Calculated properties

bare Al(111), ordered monolayer of the carboxylic acid C9H18O2 (R-COOH → RCOO* + ½ H2, R = octyl), 3.63 molecules per nm², 1 per cell / BEEF-vdW on rev-vdW-DF2 geometries (remark: not checked against measurements) / bare-surface work function Φ0 4.29 eV